Simulation summary

CaAg₂In intermetallic in I4/mmm, #139 was studied in HSE, where its theoretical E_gap equals 0.00 eV. Within r²SCAN, AlB₂P₃ in P3m1, #156 is found to have a theoretical E_gap of 0.50 eV. Within HSE12, LaPtSbO₆ in P312, #149 (+1.6% biaxial strain in the (0001) plane, other dimensions held) is found to have a theoretical E_gap of 4.52 eV. RbY2InS4 in P-6m2 (+1% biaxial strain in the (11-20) plane) was studied in DD-RSH-CAM, where its theoretical E_gap equals 2.75 eV. Within HSE, GaAlN2 in R3m (+1.2% biaxial strain in the (0001) plane) is found to have a theoretical E_gap of 3.78 eV. Within HSE, SnSi₂ (tin silicide) in P3m1, #156 (+1.2% biaxial strain in the (0001) plane) is found to have a theoretical E_gap of 0.59 eV. RbCrF6 in R-3 (-1.2% biaxial strain in the (0001) plane) was studied in GW (G₀W₀@r2SCAN), where its theoretical E_gap equals 3.23 eV. ordered Al₀.₅Ga₀.₅Sb in R3m, #160 (4 + 4 superlattice) was studied in HLE17, where its theoretical E_gap equals 0.41 eV. Within LDA (VWN), YGa₄AlN₆ (yttrium gallium aluminum nitride) in P3m1, #156 is found to have a theoretical E_gap of 1.92 eV. ordered In₀.₂₅Al₀.₇₅Bi in P3m1, #156 was studied in TASK (remark: doubtful: so small a gap may close between the k-points), where its theoretical E_gap equals 0.07 eV. Within GW (G₀W₀@PBE), RbMgAgTe₂ (rubidium magnesium silver telluride) in I-4m2, #119 is found to have a theoretical E_gap of 2.39 eV. Sc2O2IBr in C2/m was studied in r2SCANh, where its theoretical E_gap equals 3.09 eV. Within DD-RSH-CAM, CdHgZn₃S₅ (cadmium mercury zinc sulfide) in Imm2, #44 (on the lattice of CdHgZn3Se5) is found to have a theoretical E_gap of 2.11 eV. Within HSE, Rb₃PSe₄ in I-43m, #217 (on the lattice of Rb3SbSe4) is found to have a theoretical E_gap of 2.86 eV. Within HSE, MgZnGeO4 in Imma is found to have a theoretical E_gap of 4.21 eV. Ca3Sb2S4Te2 in R-3m was studied in LDA, where its theoretical E_gap equals 0.99 eV.